DFT results

| formula | case | method | remark | result |
|---|---|---|---|---|
| tetragonal (P42/nmc) ZrO2 with Sc on 6.25% of the cation sites and compensating vacancies on 1.56% of the O sites | clamped to the polar phase's (111) plane at -2% biaxial strain, in its own lowest orientation, one quasi-random Zr30Sc2O63 cell | LDA | the same calculation in r2SCAN+rVV10 missed its lab check | film energy relative to the polar orthorhombic phase (Pca2_1) film -31.3 meV per formula unit |
| one Cu atom adsorbed on (2×1)-O/W(110) with 1/2 ML O at 3-fold hollow sites | - | rev-vdW-DF2 | the same calculation in r2SCAN+rVV10 missed its lab check on metal adatoms | adatom adsorption energy, E_ads = E(slab+atom) − E(slab) − E(atom) -2.861 eV |